DFT results

cleavage of the Si–N bond in the silicon nitride model cluster Si(OH)3-N(SiH3)2 by aqueous HF2⁻ in the presence of NH4⁺, 1 M pre-complexed etchant, +3 explicit H2O, associative route, alternative to the lowest route found by r2SCAN-D4/SMD//B3LYP-D4 (remark: this method missed its lab check; ωB97M-V's Si-N barriers are far below those from measured etch rates) → Gibbs free energy of activation ΔG‡ at 25 °C for the greatest climb from the reactants or any previously reached minimum 66.0 kJ/mol
Hf0.5Zr0.5O2:Al (Pca2₁, 6.25% cation-site substitution, 1.56% of O sites vacant for charge balance), epitaxially strained to the (111) plane of the polar phase at 0% biaxial strain, in its own lowest-energy orientation, single Hf15Zr15Al2O63 SQS by r2SCAN+rVV10 → Bader charge of Al (average) 2.59 e, Bader charge of Hf (average) 2.73 e, Bader charge of Zr (average) 2.69 e, Bader charge of O (average) -1.37 e
tetragonal (P4mm) PbTiO3(001) sandwiched between SrO-terminated SrRuO3(001) electrodes under short-circuit conditions, 17-cation-layer film, TiO2 termination, biaxial epitaxial strain of -1%, SrRuO3 (cubic perovskite) strained to the film lattice, abrupt monodomain model by TASK on r2SCAN+rVV10 geometries (remark: not checked against measurements; sensitive to spin; carriers spilled into the film in r2SCAN+rVV10, so barriers and fields reflect a pinned band edge, not the interface) → out-of-plane electric field E_film (negative if opposed to the polarization P) -6.2 MV/cm
B3-type AlN with cation-site occupancies of 25% Zn and 25% Ti, cell and ions relaxed to zero stress, single Al24Zn12Ti12N48 SQS cell by PBEsol (remark: not checked against measurements) → unit-cell parameter a 4.471 Å